Computed values

Calculations on the (100) surface of tetragonal CoAl3 intermetallic (P42/mnm, #136) (12.4 Å thick) with OFR2 yield a WF of 4.2 eV.